Computed values

Pd2Ag2Zn (space group I4/mmm) was studied in DFT-PBEsol, where its Debye temperature from elastic constants equals 286.2 K. Within DFT-PBEsol, MgAl2SnO6 (space group R3) is found to have a Debye temperature from elastic constants of 730.7 K. La4B2O5 (space group C2/m) was studied in SevenNet-l3i5 (machine-learned potential), where its Debye temperature from elastic constants equals 365.8 K. PtAgBi2 (space group P-3m1) was studied in DFT-PBEsol, where its Debye temperature from elastic constants equals 162.4 K. La2PtCuGe4 (space group Amm2) was studied in DFT-PBEsol, where its Debye temperature from elastic constants equals 293.3 K. Nb2Ni2GeSi (space group Pmc21) was studied in DFT-PBEsol, where its Debye temperature from elastic constants equals 467.4 K. Sc2SnN (space group R-3m) was studied in DFT-PBEsol, where its Debye temperature from elastic constants equals 472.7 K. Within PET-OMAD-S (machine-learned potential), PbSn3Te2Se2 (space group Cmmm) is found to have a Debye temperature from elastic constants of 190.4 K. Within DFT-PBEsol, VRu3Si2 (space group P4/mmm) is found to have a Debye temperature from elastic constants of 531.7 K. Within DFT-PBEsol, Ga13N2 (space group R-3m) is found to have a Debye temperature from elastic constants of 299.4 K. Rh3Cu (space group P-6m2) was studied in DFT-PBEsol, where its Debye temperature from elastic constants equals 421.5 K. Within DFT (r2SCAN), Sc4SbTeS2 (space group P2/m) is found to have a Debye temperature from elastic constants of 396.1 K. Ba2Rh (space group P-3m1) was studied in DFT-PBEsol, where its Debye temperature from elastic constants equals 95.36 K. WSnS3Se (space group Imm2) was studied in DFT-PBEsol, where its Debye temperature from elastic constants equals 234.6 K. Hf3Zr6N (space group Cmc21) was studied in DFT-PBEsol, where its Debye temperature from elastic constants equals 306.2 K. ScZr2In3 (space group Cmmm) was studied in DFT-PBEsol, where its Debye temperature from elastic constants equals 305.2 K.